c-BN, C dopant on a B site neighboring a H interstitial, charge -1, spin 1/2, about Cs symmetry, nucleus: B with 4 N at 1.53 to 1.57 Å, 2.21 Å from the atom with the most spin, mean of 2 alike by r2SCAN on HSE06 geometries (remark: this charge is never the stable one; in a test radical the isotropic part was over 25% off the all-electron value) -> a_iso(¹¹B) 6.67 MHz, b(¹¹B) (A∥ = a + 2b) 1.21 MHz